RPBE//rev-vdW-DF2 run on reaction Ru(C2H5)Cp(CO)2* → Ru(C2H4)Cp(CO)2* + H* on Ru(10-15) (remark: this method puts whole depositions too far uphill) finished: energy change of the surface reaction, each species adsorbed on its own = -1.08 eV